Calculations on a (010) film of Cd2SnO4 (about 10 Å thick, with Mg for the outermost Cd) with HSE06@PBE yield a calculated Eg^dir of 2.714 eV.
With PBE+D3(BJ), we obtain for the point defect N_{O} (next to 2 Cd and 4 Mg) in Mg2CdZnO4 [P4/mmm, No. 123] (1/16 substitution) (remark: doubtful) a total magnetic moment per cell of 0.363 Bohr magnetons and a largest atomic spin magnetic moment of 0.130 Bohr magnetons.
With r2SCAN+D3(BJ), we obtain for a 2D sheet of Pb3SnI8 [P2/m, No. 10] (layer count 1) (remark: doubtful: it includes the strain energy of another functional's geometry) a ΔEf of -0.88 eV atom⁻¹.
Calculations on the (110) surface of rock-salt TaC [Fm-3m] (11.0 Å film) with DFT-LDA yield a WF of 4.14 eV. Experimentally, TaC (Fm-3m) has a work function of 3.8 eV.